Calculated properties

Q: What does LDA give for TaVFe$_{4}$ (F$\bar{4}$3m, #216) (remark: doubtful)?
A: The average DOS within approximately ±0.4 eV of the Fermi level is 1.564 states/eV per atom and the near-E$_{F}$ spin polarization is -5.34 %.

Task: estimate the PBEsol result for Pd substituting for Cu in Sr2CuO3 (Immm) (1 in 5).
Answer: average DOS within approximately ±0.4 eV of the Fermi level 0.110 states/eV per atom

Task: estimate the PBEsol result for Pd$_{2}$Cu$_{3}$Ga$_{8}$ (Cmmm, #65).
Answer: average DOS within approximately ±0.4 eV of the Fermi level 0.307 states/eV per atom, G$_{Hill}$ 29.19 GPa, aggregate Young's modulus Y (VRH) 79.89 GPa, isotropic Poisson ratio (VRH) 0.368, longitudinal wave velocity of the polycrystalline aggregate 4.221 km s⁻¹ and transverse wave speed c$_{T}$ in a polycrystalline solid 1.927 km s⁻¹

Q: What does BEEF-vdW give for Ru$_{2}$CuO$_{6}$ (P4$_{2}$/mnm, #136)?
A: The average DOS within approximately ±0.4 eV of the Fermi level is 0.610 states/eV per atom.

Q: What does r2SCAN give for antimony replacing chromium in CrPt$_{5}$P (P4/mmm, #123) (site fraction 1/4)?
A: The average DOS within approximately ±0.4 eV of the Fermi level is 0.548 states/eV per atom, the near-E$_{F}$ spin polarization is 58.89 %, the total magnetic moment per cell is 11.56 Bohr magnetons and the maximum local spin moment is 3.557 Bohr magnetons.

Task: estimate the r2SCAN result for H substituting for O in La3BiO (R-3m) (1 in 9).
Answer: average DOS within approximately ±0.4 eV of the Fermi level 1.014 states/eV per atom

Task: estimate the optB86b-vdW result for a neutral molybdenum-on-titanium antisite defect in TiMoCN (P6$_{3}$mc, #186) (32 atoms per supercell).
Answer: average DOS within approximately ±0.4 eV of the Fermi level 0.638 states/eV per atom, near-E$_{F}$ spin polarization 1.32 %, total magnetic moment per cell 3.401 Bohr magnetons and maximum local spin moment 0.444 Bohr magnetons

Q: What does GFN1-xTB (tight binding) give for ZrTaMo$_{2}$S$_{8}$ (P$\bar{6}$m2, #187) (remark: doubtful: it relaxed to a cell whose proportions differ from the given one's by over 8%)?
A: The average DOS within approximately ±0.4 eV of the Fermi level is 0.319 states/eV per atom.

Task: estimate the PBEsol result for tin replacing germanium (9-fold site) in BaPd$_{6}$Ge$_{4}$ (P$\bar{6}$m2, #187) (site fraction 1/12).
Answer: average DOS within approximately ±0.4 eV of the Fermi level 0.443 states/eV per atom

Q: What does rVV10 give for ZrMo3S7Cl (P1) (middle pair)?
A: The average DOS within approximately ±0.4 eV of the Fermi level is 0.204 states/eV per atom and the pair interaction energy E$_{int}$ (negative values indicate attraction) is 0.433 eV.

Q: What does r2SCAN+rVV10 give for Cd substituting for Zn in Sc4Co3Zn (P4/mmm) (1 in 4)?
A: The average DOS within approximately ±0.4 eV of the Fermi level is 0.492 states/eV per atom, the near-E$_{F}$ spin polarization is 19.74 % and the maximum local spin moment is 1.234 Bohr magnetons.

Q: What does r2SCAN give for MgSc$_{2}$Si$_{2}$ (P4/mbm, #127)?
A: The average DOS within approximately ±0.4 eV of the Fermi level is 0.344 states/eV per atom.

Q: What does PBEsol give for L12 PtCu$_{3}$?
A: The average DOS within approximately ±0.4 eV of the Fermi level is 0.458 states/eV per atom.

Q: What does WC give for Mg2La3Ag (P4/mmm)?
A: The average DOS within approximately ±0.4 eV of the Fermi level is 1.047 states/eV per atom.

Task: estimate the HSE06 result for La substituting for Ca (next to 8 Ag) in Ca3Ag2Ga (P4/mmm) (16.7% La).
Answer: average DOS within approximately ±0.4 eV of the Fermi level 0.544 states/eV per atom

Q: What does r2SCAN+D3(BJ) give for tantalum replacing hafnium (next to 2 S, 1 Se and 3 Te) in Hf$_{3}$S$_{2}$SeTe$_{3}$ (Cm, #8) (site fraction 1/9)?
A: The average DOS within approximately ±0.4 eV of the Fermi level is 0.256 states/eV per atom.

Task: estimate the HSEsol result for ordered Cr$_{2}$In$_{0.5}$Al$_{0.5}$C (P$\bar{6}$m2, #187) (remark: doubtful: a missing or small moment may come from starting with too little spin, or none).
Answer: average DOS within approximately ±0.4 eV of the Fermi level 0.390 states/eV per atom

Task: estimate the r2SCAN+rVV10 result for a neutral I-on-Ru antisite in RuI3 (P63/mcm) (24-atom cell).
Answer: average DOS within approximately ±0.4 eV of the Fermi level 0.674 states/eV per atom

Task: estimate the PBEsol result for Zr$_{6}$GaSb$_{2}$ (P$\bar{6}$2m, #189).
Answer: average DOS within approximately ±0.4 eV of the Fermi level 0.499 states/eV per atom, G$_{Hill}$ 62.81 GPa, aggregate Young's modulus Y (VRH) 160.8 GPa, elastic tensor component C$_{11}$ 212.1 GPa, elastic tensor component C$_{12}$ 87.83 GPa and elastic tensor component C$_{13}$ 85.46 GPa

Task: estimate the PBEsol result for aluminum replacing tin (next to 4 Hf, 4 Nb and 1 Zr) in ordered Hf$_{0.5}$Zr$_{0.5}$NbSn (I4mm, #107) (site fraction 1/10).
Answer: average DOS within approximately ±0.4 eV of the Fermi level 0.615 states/eV per atom

Q: What does optB88-vdW give for bismuth replacing lead in Pb$_{2}$CdS$_{2}$Se (I4/mmm, #139) (site fraction 1/10)?
A: The average DOS within approximately ±0.4 eV of the Fermi level is 0.156 states/eV per atom.

Task: estimate the PBEsol result for a neutral Pd vacancy (site 5 of 5) in MnPd14Ga (P4/mmm) (32-atom cell).
Answer: average DOS within approximately ±0.4 eV of the Fermi level 1.177 states/eV per atom, near-E$_{F}$ spin polarization 4.90 % and maximum local spin moment 3.925 Bohr magnetons

Task: estimate the r2SCAN-L result for MgGa$_{3}$ (Pm$\bar{3}$m, #221) (remark: doubtful).
Answer: average DOS within approximately ±0.4 eV of the Fermi level 0.411 states/eV per atom

Task: estimate the HSE12s result for TaNb$_{4}$Cu$_{4}$Si$_{4}$ (I4/m, #87).
Answer: average DOS within approximately ±0.4 eV of the Fermi level 0.243 states/eV per atom